Relaxed structures from a DFT study of SiF4 adsorbed on bare Al(111)

They can include metastable forms and reference structures, such as a clean host or a free molecule. Learned potentials proposed many of the starting structures, and made any amorphous part.

A slab (Al64F4Si), relaxed in r2SCAN+rVV10 with the first 32 atoms held:
69
Lattice="11.281 0 0 -5.6405 9.7697 0 0 0 24" pbc="T T F"
Al 0 1.628 5
Al 2.82 1.628 5
Al 5.641 1.628 5
Al 8.461 1.628 5
Al -1.41 4.071 5
Al 1.41 4.071 5
Al 4.23 4.071 5
Al 7.051 4.071 5
Al -2.82 6.513 5
Al 0 6.513 5
Al 2.82 6.513 5
Al 5.641 6.513 5
Al -4.23 8.956 5
Al -1.41 8.956 5
Al 1.41 8.956 5
Al 4.23 8.956 5
Al 1.41 0.814 7.303
Al 4.23 0.814 7.303
Al 7.051 0.814 7.303
Al 9.871 0.814 7.303
Al 0 3.257 7.303
Al 2.82 3.257 7.303
Al 5.641 3.257 7.303
Al 8.461 3.257 7.303
Al -1.41 5.699 7.303
Al 1.41 5.699 7.303
Al 4.23 5.699 7.303
Al 7.051 5.699 7.303
Al -2.82 8.141 7.303
Al 0 8.141 7.303
Al 2.82 8.141 7.303
Al 5.641 8.141 7.303
Al 2.805 0.007 9.618
Al 5.629 0.006 9.617
Al 8.448 0.007 9.625
Al 11.267 0.007 9.624
Al 1.395 2.451 9.62
Al 4.217 2.452 9.617
Al 7.04 2.45 9.618
Al 9.858 2.45 9.625
Al -0.013 4.892 9.625
Al 2.806 4.893 9.624
Al 5.627 4.893 9.623
Al 8.448 4.892 9.623
Al -1.423 7.333 9.618
Al 1.398 7.334 9.625
Al 4.217 7.335 9.624
Al 7.037 7.335 9.623
Al 2.802 1.639 11.939
Al 5.622 1.639 11.937
Al 7.032 4.081 11.95
Al -2.839 6.524 11.95
Al -1.429 8.966 11.937
Al -0.018 1.639 11.956
Al 8.442 1.638 11.954
Al -1.429 4.081 11.955
Al 1.392 4.081 11.956
Al 4.212 4.08 11.953
Al -0.018 6.524 11.955
Al 2.802 6.524 11.957
Al 5.622 6.524 11.954
Al -4.248 8.966 11.953
Al 1.392 8.966 11.955
Al 4.212 8.966 11.957
F 2.962 1.546 15.393
F 5.517 1.539 15.389
F -1.408 9.099 15.386
Si 4.238 0.804 15.9
F 4.241 0.8 17.46

A slab (Al64F4Si), relaxed in r2SCAN+rVV10 with the first 32 atoms held:
69
Lattice="11.281 0 0 -5.6405 9.7697 0 0 0 24" pbc="T T F"
Al 0 1.628 5
Al 2.82 1.628 5
Al 5.641 1.628 5
Al 8.461 1.628 5
Al -1.41 4.071 5
Al 1.41 4.071 5
Al 4.23 4.071 5
Al 7.051 4.071 5
Al -2.82 6.513 5
Al 0 6.513 5
Al 2.82 6.513 5
Al 5.641 6.513 5
Al -4.23 8.956 5
Al -1.41 8.956 5
Al 1.41 8.956 5
Al 4.23 8.956 5
Al 1.41 0.814 7.303
Al 4.23 0.814 7.303
Al 7.051 0.814 7.303
Al 9.871 0.814 7.303
Al 0 3.257 7.303
Al 2.82 3.257 7.303
Al 5.641 3.257 7.303
Al 8.461 3.257 7.303
Al -1.41 5.699 7.303
Al 1.41 5.699 7.303
Al 4.23 5.699 7.303
Al 7.051 5.699 7.303
Al -2.82 8.141 7.303
Al 0 8.141 7.303
Al 2.82 8.141 7.303
Al 5.641 8.141 7.303
Al 2.807 0.007 9.625
Al 5.627 0.009 9.624
Al 8.447 0.009 9.623
Al 11.268 0.008 9.623
Al 1.397 2.448 9.618
Al 4.218 2.45 9.625
Al 7.037 2.45 9.624
Al 9.857 2.45 9.623
Al -0.015 4.892 9.618
Al 2.809 4.892 9.617
Al 5.628 4.892 9.625
Al 8.447 4.893 9.625
Al -1.425 7.336 9.621
Al 1.396 7.337 9.618
Al 4.219 7.336 9.618
Al 7.038 7.335 9.625
Al 1.391 4.082 11.937
Al -0.018 6.524 11.94
Al 2.802 6.524 11.936
Al 4.212 8.966 11.95
Al -0.018 1.64 11.95
Al 2.802 1.64 11.954
Al 5.622 1.639 11.956
Al 8.442 1.639 11.954
Al -1.428 4.082 11.954
Al 4.212 4.082 11.954
Al 7.032 4.082 11.957
Al -2.838 6.524 11.956
Al 5.622 6.523 11.954
Al -4.249 8.966 11.955
Al -1.428 8.966 11.956
Al 1.392 8.966 11.953
F 1.455 4.241 15.387
F 0.153 6.439 15.4
F 2.708 6.468 15.385
Si 1.441 5.715 15.902
F 1.451 5.711 17.461

A slab (Al64F4Si), relaxed in r2SCAN+rVV10 with the first 32 atoms held:
69
Lattice="11.281 0 0 -5.6405 9.7697 0 0 0 24" pbc="T T F"
Al 0 1.628 5
Al 2.82 1.628 5
Al 5.641 1.628 5
Al 8.461 1.628 5
Al -1.41 4.071 5
Al 1.41 4.071 5
Al 4.23 4.071 5
Al 7.051 4.071 5
Al -2.82 6.513 5
Al 0 6.513 5
Al 2.82 6.513 5
Al 5.641 6.513 5
Al -4.23 8.956 5
Al -1.41 8.956 5
Al 1.41 8.956 5
Al 4.23 8.956 5
Al 1.41 0.814 7.303
Al 4.23 0.814 7.303
Al 7.051 0.814 7.303
Al 9.871 0.814 7.303
Al 0 3.257 7.303
Al 2.82 3.257 7.303
Al 5.641 3.257 7.303
Al 8.461 3.257 7.303
Al -1.41 5.699 7.303
Al 1.41 5.699 7.303
Al 4.23 5.699 7.303
Al 7.051 5.699 7.303
Al -2.82 8.141 7.303
Al 0 8.141 7.303
Al 2.82 8.141 7.303
Al 5.641 8.141 7.303
Al 2.806 0.008 9.626
Al 5.625 0.009 9.62
Al 8.449 0.008 9.619
Al 11.269 0.008 9.625
Al 1.397 2.449 9.625
Al 4.217 2.45 9.625
Al 9.858 2.45 9.623
Al 7.037 2.45 9.623
Al -0.013 4.891 9.619
Al 2.808 4.89 9.62
Al 5.628 4.892 9.624
Al 8.447 4.893 9.623
Al -1.426 7.336 9.62
Al 1.397 7.335 9.614
Al 4.22 7.335 9.62
Al 7.038 7.335 9.625
Al -0.018 6.524 11.937
Al 2.802 6.524 11.938
Al 1.392 8.965 11.937
Al -0.018 1.639 11.954
Al 2.802 1.639 11.957
Al 5.622 1.638 11.955
Al 8.442 1.638 11.95
Al -1.428 4.082 11.95
Al 1.392 4.082 11.953
Al 4.212 4.082 11.956
Al 7.032 4.081 11.954
Al -2.838 6.524 11.955
Al 5.622 6.523 11.956
Al -4.249 8.966 11.957
Al -1.428 8.966 11.955
Al 4.212 8.966 11.953
F 0.178 6.54 15.393
F 2.733 6.577 15.397
F 1.424 8.771 15.396
Si 1.444 7.296 15.907
F 1.442 7.295 17.466

A slab (Al64F4Si), relaxed in r2SCAN+rVV10 with the first 32 atoms held:
69
Lattice="11.281 0 0 -5.6405 9.7697 0 0 0 24" pbc="T T F"
Al 0 1.628 5
Al 2.82 1.628 5
Al 5.641 1.628 5
Al 8.461 1.628 5
Al -1.41 4.071 5
Al 1.41 4.071 5
Al 4.23 4.071 5
Al 7.051 4.071 5
Al -2.82 6.513 5
Al 0 6.513 5
Al 2.82 6.513 5
Al 5.641 6.513 5
Al -4.23 8.956 5
Al -1.41 8.956 5
Al 1.41 8.956 5
Al 4.23 8.956 5
Al 1.41 0.814 7.303
Al 4.23 0.814 7.303
Al 7.051 0.814 7.303
Al 9.871 0.814 7.303
Al 0 3.257 7.303
Al 2.82 3.257 7.303
Al 5.641 3.257 7.303
Al 8.461 3.257 7.303
Al -1.41 5.699 7.303
Al 1.41 5.699 7.303
Al 4.23 5.699 7.303
Al 7.051 5.699 7.303
Al -2.82 8.141 7.303
Al 0 8.141 7.303
Al 2.82 8.141 7.303
Al 5.641 8.141 7.303
Al 2.799 0.006 9.61
Al 5.626 0.004 9.594
Al 8.46 0.002 9.613
Al 11.271 0.004 9.61
Al 1.404 2.45 9.604
Al -1.413 2.474 9.637
Al 4.215 2.454 9.602
Al 7.034 2.452 9.596
Al -2.809 4.884 9.63
Al 2.803 4.894 9.613
Al 5.623 4.899 9.607
Al -1.408 7.328 9.624
Al 1.38 7.311 9.64
Al 4.22 7.33 9.617
Al 7.033 7.339 9.611
Al -0.033 4.901 9.69
Al 0.004 1.619 11.911
Al 2.814 1.634 11.928
Al 5.618 1.638 11.913
Al 8.433 1.627 11.901
Al 1.429 4.065 11.921
Al 4.217 4.08 11.933
Al 7.014 4.073 11.898
Al -2.855 6.544 11.895
Al 2.828 6.517 11.933
Al 5.622 6.524 11.943
Al -4.247 8.968 11.941
Al -1.433 8.988 11.907
Al 1.401 8.982 11.911
Al 4.221 8.959 11.941
Al -0.001 6.552 12.105
Al -1.439 4.053 12.246
F -1.425 4.118 13.932
Si 0.064 6.675 14.567
F 0.862 7.986 15.027
F 0.828 5.487 15.292
F -1.355 6.821 15.265

A slab (Al64F4Si), relaxed in rev-vdW-DF2 with the first 32 atoms held:
69
Lattice="11.4311 0 0 -5.7155 9.8996 0 0 0 24.3192" pbc="T T F"
Al 0 1.65 5.066
Al 2.857 1.65 5.066
Al 5.716 1.65 5.066
Al 8.573 1.65 5.066
Al -1.429 4.125 5.066
Al 1.429 4.125 5.066
Al 4.286 4.125 5.066
Al 7.145 4.125 5.066
Al -2.857 6.6 5.066
Al 0 6.6 5.066
Al 2.857 6.6 5.066
Al 5.716 6.6 5.066
Al -4.286 9.075 5.066
Al -1.429 9.075 5.066
Al 1.429 9.075 5.066
Al 4.286 9.075 5.066
Al 1.429 0.825 7.4
Al 4.286 0.825 7.4
Al 7.145 0.825 7.4
Al 10.002 0.825 7.4
Al 0 3.3 7.4
Al 2.858 3.3 7.4
Al 5.716 3.3 7.4
Al 8.573 3.3 7.4
Al -1.429 5.775 7.4
Al 1.429 5.775 7.4
Al 4.286 5.775 7.4
Al 7.145 5.775 7.4
Al -2.857 8.249 7.4
Al 0 8.249 7.4
Al 2.858 8.249 7.4
Al 5.716 8.249 7.4
Al 4.295 2.472 9.746
Al 7.156 2.471 9.748
Al -1.419 7.416 9.747
Al -2.851 9.894 9.745
Al 0.012 9.893 9.744
Al -1.419 2.47 9.756
Al 1.435 2.471 9.75
Al -2.848 4.944 9.754
Al 0.009 4.944 9.757
Al 2.866 4.946 9.755
Al 5.724 4.946 9.754
Al -4.279 7.419 9.753
Al 1.439 7.418 9.756
Al 4.296 7.419 9.755
Al -5.708 9.894 9.755
Al 2.868 9.893 9.756
Al 0.021 1.637 12.128
Al 2.878 1.638 12.105
Al 5.737 1.638 12.103
Al 8.594 1.637 12.127
Al -1.408 4.113 12.128
Al 1.45 4.113 12.129
Al 4.308 4.112 12.124
Al 7.165 4.113 12.121
Al -2.837 6.588 12.121
Al 0.022 6.588 12.127
Al 2.879 6.588 12.13
Al 5.737 6.587 12.126
Al -4.265 9.062 12.123
Al -1.409 9.061 12.1
Al 1.45 9.062 12.126
Al 4.308 9.062 12.129
F 3.033 1.464 15.623
F 5.61 1.475 15.622
F -1.385 9.138 15.611
Si 4.325 0.723 16.137
F 4.325 0.715 17.71

A slab (Al64F4Si), relaxed in vdW-DF2 with the first 32 atoms held:
69
Lattice="11.5698 0 0 -5.7849 10.0198 0 0 0 24.6144" pbc="T T F"
Al 0 1.67 5.128
Al 2.892 1.67 5.128
Al 5.785 1.67 5.128
Al 8.678 1.67 5.128
Al -1.446 4.175 5.128
Al 1.446 4.175 5.128
Al 4.338 4.175 5.128
Al 7.231 4.175 5.128
Al -2.892 6.68 5.128
Al 0 6.68 5.128
Al 2.892 6.68 5.128
Al 5.785 6.68 5.128
Al -4.338 9.185 5.128
Al -1.446 9.185 5.128
Al 1.446 9.185 5.128
Al 4.338 9.185 5.128
Al 1.446 0.835 7.49
Al 4.338 0.835 7.49
Al 7.231 0.835 7.49
Al 10.124 0.835 7.49
Al 0 3.34 7.49
Al 2.892 3.34 7.49
Al 5.785 3.34 7.49
Al 8.678 3.34 7.49
Al -1.446 5.845 7.49
Al 1.446 5.845 7.49
Al 4.338 5.845 7.49
Al 7.231 5.845 7.49
Al -2.892 8.349 7.49
Al 0 8.349 7.49
Al 2.892 8.349 7.49
Al 5.785 8.349 7.49
Al -1.423 2.492 9.877
Al 1.464 2.494 9.867
Al 4.361 2.496 9.859
Al 7.258 2.493 9.864
Al -2.869 4.997 9.873
Al 0.023 4.997 9.878
Al 2.914 4.999 9.875
Al 5.806 4.999 9.871
Al -4.318 7.501 9.871
Al -1.423 7.497 9.865
Al 1.471 7.5 9.877
Al 4.361 7.502 9.874
Al -5.765 10.006 9.874
Al -2.874 10.005 9.859
Al 0.026 10.004 9.86
Al 2.917 10.005 9.877
Al 2.929 1.648 12.248
Al 5.823 1.649 12.249
Al -1.409 9.162 12.249
Al 0.038 1.646 12.289
Al 8.714 1.647 12.288
Al -1.409 4.153 12.29
Al 1.485 4.153 12.29
Al 4.377 4.152 12.279
Al 7.268 4.153 12.277
Al -2.855 6.659 12.278
Al 0.039 6.659 12.289
Al 2.931 6.657 12.291
Al 5.823 6.657 12.282
Al -4.3 9.162 12.279
Al 1.483 9.163 12.287
Al 4.377 9.162 12.291
F 3.053 1.573 15.828
F 5.647 1.572 15.834
F -1.436 9.345 15.833
Si 4.348 0.824 16.356
F 4.344 0.825 17.94
